First-principles data

## Cs3KNa2I6 [C2/m]
r²SCAN+rVV10 results
formation energy relative to the convex hull: 49 meV per atom
cohesive energy (E$_{coh}$): 2.81 eV atom⁻¹
density: 3.81 g/cm³
E$_{form}$ (SOC): -1.611 eV atom⁻¹

## NiCeBa$_{2}$O$_{5}$ [Cmc2$_{1}$, No. 36]
r²SCAN+U results
separation of the two highest valence bands in the VBM spin channel: 0.00 eV